DD-RSH-CAM run on 2H-MoTe2 in P63/mmc, Gd on Mo's site finished: Gd–Te nearest-neighbour bond length for charge 0 = 2.95 Å, off-center distance of the Gd dopant, charge state 0 = 0.02 Å, Gd–Te nearest-neighbour bond length for charge -1 = 2.94 Å, off-center distance of the Gd dopant, charge state -1 = 0.05 Å, Gd–Te nearest-neighbour bond length for charge -2 = 2.93 Å, off-center distance of the Gd dopant, charge state -2 = 0.01 Å